DFT results

Compound; System; Theory; Remark; Result
bare cubic TaN(100), distorted; "surface Ta atom (bonded to 5 N, and to O and C of the adsorbate; 0.6 Å below the adsorbate-free surface's top heavy atom; one of 2 alike) beside intact adsorbed W(CO)6, coverage 0.65 per nm²"; PBEsol ΔSCF on r2SCAN+rVV10 geometries; "its lab check passed, but had no case like this; the thin slab distorts; the surface is metastable, as it has a lower form; a lower magnetic state wasn't used; the slab is probably too thin, so it may be 0.4 eV off"; Ta 4f7/2 CLS relative to the substrate component 0.04 eV
hydroxylated monoclinic ZrO2 (-111) facet with 4.5 μ-OH groups per nm²; Ta atom (bonded to 5 Cl, and to O of the surface) of intact adsorbed TaCl5, adsorbed at an areal density of 0.75/nm²; PBEsol ΔSCF on r2SCAN+rVV10 geometries; "not checked against measurements; a bond of the surface opens; less sure for a transition metal in a compound"; Ta 4f7/2 chemical shift referenced to the tantalum atom bonded to 5 Cl in the free TaCl5 molecule -2.60 eV
hydroxylated (0001) surface of α-Al2O3 with a bridging OH density of 15.3 nm⁻²; "Ta atom (in C12H29N3Ta; bonded to 3 N, and to 3 O of the surface) of the adsorbed product of the step O-H* + Ta(NtBu)(NEt2)3 → O-Ta(NtBu)(NEt2)2* + HNEt2, adsorbed at an areal density of 0.73/nm²"; r2SCAN ΔSCF on r2SCAN+rVV10 geometries; "not checked against measurements; the product may have lower forms; less sure for a transition metal in a compound"; "core-level Ta 4f7/2 binding-energy shift (relative to Ta bonded to 4 N in gaseous Ta(NtBu)(NEt2)3) -0.54 eV; initial-state part of the Ta 4f7/2 shift (relative to Ta bonded to 4 N in gaseous Ta(NtBu)(NEt2)3) 0.16 eV; final-state (screening) part of the Ta 4f7/2 shift (relative to Ta bonded to 4 N in gaseous Ta(NtBu)(NEt2)3) -0.70 eV"
clean Co(0001); "Ta atom (in Cl4Ta; bonded to 4 Cl, and to 2 Co of the surface) of the adsorbed product of the step TaCl5 → TaCl4* + Cl*, adsorbed at an areal density of 1.19/nm²"; RPBE ΔSCF on r2SCAN+rVV10 geometries; "not checked against measurements; the product may have lower forms; about the mean of a spin-split line; less sure for a transition metal in a compound"; shift in Ta 4f7/2 core ionisation energy (binding energy plus adsorbate-free surface work function) relative to tantalum attached to 5 Cl in TaCl5 gas -4.63 eV